DFT results

Formula & Space group & Case & Functional & Remark & Electron affinity [eV] \\
\hline
monoclinic Pb₂Sn₄S₃Se₃ (110) & No. 10 & 10.8 Å thick layer & DFT-LDA & - & 4.5 \\
rhombohedral ordered InP₀.₇₅Sb₀.₂₅ (112̄0) & No. 160 & 6.4 Å thick layer & SCAN+rVV10 & - & 4.5 \\
monoclinic In₅GaSb₆ (100) & No. 5 & 20.5 Å thick layer & GGA-PBEsol & - & 4.2 \\
monoclinic Pb₄SnS₅ (010) & No. 12 & 4.1 Å thick layer & DFT-LDA & - & 3.5 \\
InGaCl6 & - & sheet & BLYP+D3 & - & 4.4 \\
Pb7S5Se2 & P-1 & (110) surface, 8.2 Å film & HISS & - & 3.4 \\
Rb2WF4Cl2 & C2/m & (010) surface, 9.2 Å film & r²SCAN & - & 2.8 \\
monoclinic scandium orthoniobate (010) & No. 15 & 10.5 Å thick layer & HSE & doubtful: the cells may differ in a second way, such as a distortion that only some of them made, so their differences needn't come from the stated change & 2.6 \\